{"compound": "BaSb", "space_group": "P-62m", "method": "vdW-DF-cx", "volume [Å³ per atom]": 42}